DFT results

1. ZnCd$_2$MgTe$_4$ in No. 82: r²SCAN+rVV10 κ$_L$ along a at 300 K (BTE, r2SCAN) 4.85 W/(m·K), r2SCAN lattice thermal conductivity κ$_L$ in the b direction at 300 K from the phonon Boltzmann equation 4.85 W/(m·K), c-axis κ$_{lat}$ at 300 K from first-principles Boltzmann transport (r²SCAN) 4.43 W/(m·K), r2SCAN BTE mean free path Λ$_{50}$ at 50% thermal conductivity accumulation at 300 K 199.1 nm, isotopically pure average lattice thermal conductivity at 300 K (r2SCAN, BTE) 4.77 W/(m·K), r2SCAN BTE 4ph share of heat-carrying phonon scattering at T = 300 K 21.0 %
2. Mg$_3$Te$_2$Se in No. 9: r²SCAN+rVV10 κ$_L$ along a at 300 K (BTE, r2SCAN) 8.99 W/(m·K), r2SCAN lattice thermal conductivity κ$_L$ in the b direction at 300 K from the phonon Boltzmann equation 7.85 W/(m·K), c-axis κ$_{lat}$ at 300 K from first-principles Boltzmann transport (r²SCAN) 8.94 W/(m·K), r2SCAN BTE mean free path Λ$_{50}$ at 50% thermal conductivity accumulation at 300 K 121.2 nm, isotopically pure average lattice thermal conductivity at 300 K (r2SCAN, BTE) 8.89 W/(m·K), r2SCAN BTE 4ph share of heat-carrying phonon scattering at T = 300 K 15.3 %
3. CdMg$_2$Se$_3$ in No. 9: r²SCAN+rVV10 κ$_L$ along a at 300 K (BTE, r2SCAN) 5.68 W/(m·K), r2SCAN lattice thermal conductivity κ$_L$ in the b direction at 300 K from the phonon Boltzmann equation 5.01 W/(m·K), c-axis κ$_{lat}$ at 300 K from first-principles Boltzmann transport (r²SCAN) 5.50 W/(m·K), r2SCAN BTE mean free path Λ$_{50}$ at 50% thermal conductivity accumulation at 300 K 115.9 nm, isotopically pure average lattice thermal conductivity at 300 K (r2SCAN, BTE) 5.46 W/(m·K), r2SCAN BTE 4ph share of heat-carrying phonon scattering at T = 300 K 15.6 %
4. strontium dialuminate (SrAl$_4$O$_7$) in No. 15: r2SCAN κ$_L$ along a at 300 K (BTE, r2SCAN) 7.16 W/(m·K), r2SCAN lattice thermal conductivity κ$_L$ in the b direction at 300 K from the phonon Boltzmann equation 6.99 W/(m·K), c-axis κ$_{lat}$ at 300 K from first-principles Boltzmann transport (r²SCAN) 10.79 W/(m·K), r2SCAN BTE mean free path Λ$_{50}$ at 50% thermal conductivity accumulation at 300 K 50.7 nm, isotopically pure average lattice thermal conductivity at 300 K (r2SCAN, BTE) 8.38 W/(m·K), r2SCAN BTE 4ph share of heat-carrying phonon scattering at T = 300 K 5.5 %